DFT results

Crystal, System, Functional, Remark, Harmonic frequency [cm^-1]
clean Mo(110) surface, "band of the antisymmetric Mo-O stretch of OH bonded to three Mo (one mode per cell) at the reacting site after the step H2O → OH* + H* (H2O dissociates at a bond to H), 1.1 nm² surface cell", rev-vdW-DF2, such values missed their lab check in r2SCAN+rVV10; the product may have lower forms, 302